## BiSb5Te9, freestanding sheet, -2% uniaxial strain in its plane, at right angles to a shortest lattice vector
DFT-PBE results
conduction-band effective mass: 0.10 m_0

## ordered Mg0.2Zn0.8S (R3m), +3% biaxial strain in the (0001) plane, other dimensions held
DFT-PBEsol results
conduction-band effective mass: 0.17 m_0

## GeSiN2O (P21), +2.25% biaxial strain in the (100) plane, other dimensions held
DFT-PBEsol results
conduction-band effective mass: 0.40 m_0

## caesium tetrabromozincate (Pnma), +1.5% uniaxial strain along [010], other dimensions held
DFT-r2SCAN results
conduction-band effective mass: 0.38 m_0

## ordered W0.75Mo0.25O3 (P4)
DFT-PBE results
remark: doubtful
conduction-band effective mass: 0.24 m_0

## AlGa2P2As (I-4m2)
DFT-PBEsol results
remark: doubtful
conduction-band effective mass: 0.35 m_0

## LaYGa2O6 (P4/mmm)
TPSS results
conduction-band effective mass: 0.53 m_0

## CaMgAsI (Pmm2)
DFT (LDA) results
conduction-band effective mass: 0.20 m_0

## Al3AsSb2 (Imm2)
DFT-PBE results
remark: doubtful
conduction-band effective mass: 0.10 m_0

## Rb2KBiF6 (Fm-3m)
WC results
remark: doubtful
conduction-band effective mass: 2.74 m_0

## HfSnO4 (Cmmm)
TASK results
conduction-band effective mass: 0.38 m_0

## strontium metaniobate (P4/mmm), +2.25% biaxial strain in the (001) plane
DFT-r2SCAN results
remark: doubtful
conduction-band effective mass: 0.44 m_0

## PbPS3 (P21/c)
DFT (LDA) results
conduction-band effective mass: 0.55 m_0

## Ga3AlP4 (P3m1), -1% uniaxial strain along [0001]
DFT (LDA) results
remark: doubtful
conduction-band effective mass: 0.17 m_0

## LuInGa2O6 (P-3m1)
SCAN results
conduction-band effective mass: 0.30 m_0

## InGaO3 (Cm), +2% uniaxial strain along [010]
DFT-PBE results
conduction-band effective mass: 0.18 m_0

## HfGeSi2O8 (Imm2), at 20 GPa
vdW-DF-cx results
conduction-band effective mass: 0.52 m_0

## cubic BaTiO3 (Pm-3m)
DFT-PBEsol results
conduction-band effective mass: 0.57 m_0
lab value: BaTiO3 (P4mm): electron mass 6.5 m_e

## GeSi4C5 (R3m), +3% biaxial strain in the (0001) plane, other dimensions held
DFT-PBE results
conduction-band effective mass: 0.33 m_0

## ScBi2GaO6 (R-3), -1% biaxial strain in the (0001) plane
DFT-PBEsol results
conduction-band effective mass: 0.44 m_0

## GaScAl2O6 (Pmma), Pmma order with 67% unlike pairs
DFT-PBEsol results
conduction-band effective mass: 0.45 m_0

## ordered Ba0.5Sr0.5TiO3 (P4mm), +0.8% uniaxial strain along [110]
revPBE results
conduction-band effective mass: 0.59 m_0

## ordered In0.75Ga0.25Te0.375Se0.625 (Pm)
r2SCAN+D3(BJ) results
conduction-band effective mass: 0.12 m_0

## ordered Hf0.25Zr0.75O2 (Cmmm)
optB88-vdW results
remark: doubtful
conduction-band effective mass: 0.86 m_0